Simulation summary

VW4 (space group Fmmm)
functional: PET-OMAD-S (machine-learned potential)
frequency of the lowest Γ-point optical mode (negative values denote imaginary frequencies): 72.63 cm-1

Pb3Se2Te (space group P-3m1), (0001) in-plane biaxial strain of +0.75%
functional: GFN1-xTB (tight binding)
frequency of the lowest Γ-point optical mode (negative values denote imaginary frequencies): -57.51 cm-1

zirconium disulfide (ZrS2), atomically thin sheet
functional: DFT (PBEsol)
frequency of the lowest Γ-point optical mode (negative values denote imaginary frequencies): 160.0 cm-1

t-hafnium oxide
functional: revPBE
frequency of the lowest Γ-point optical mode (negative values denote imaginary frequencies): -38.76 cm-1
average electronic part of the relative permittivity: 5.017
mean long-wavelength refractive index: 2.240
optical birefringence (extraordinary minus ordinary): -0.133
observed: HfO2 (phase not stated): electronic permittivity 4 (from refractive index squared), refractive index 1.95 (infrared)